Computed values

At the r2SCAN+rVV10 level, a tetragonal MgCuAgGeTe4(101) slab (I-4, No. 82) (remark: may be polar) shows a surface energy of 0.51 J/m2. According to r2SCAN meta-GGA, an orthorhombic AuRbO2(010) slab (Pmmm, No. 47) has a surface energy of 0.37 J/m2. According to r2SCAN meta-GGA, a cubic Zn2NiTi(311) slab (Fm-3m, No. 225) (no spin) (remark: perhaps lowered by a distortion) has a surface energy of 1.63 J/m2. At the r2SCAN meta-GGA level, a trigonal Sn2Ba3SbO9(01-11) slab (P-3m1, No. 164) shows a surface energy of 0.87 J/m2. At the r2SCAN+rVV10 level, a monoclinic ordered Cd0.25Zn0.75Se(102) slab (P2_1, No. 4) (remark: perhaps lowered by a distortion) shows a surface energy of 0.50 J/m2. At the r2SCAN+U level, a trigonal TiPt2O6(0001) slab (P-31m, No. 162) shows a surface energy of 1.00 J/m2. At the r2SCAN meta-GGA level, the (01-15) surface of SnGeTe2 (R3m) shows a surface energy of 0.21 J/m2. According to r2SCAN meta-GGA, an orthorhombic Nd3Li4Ge4(100) slab (Immm, No. 71) has a surface energy of 1.13 J/m2.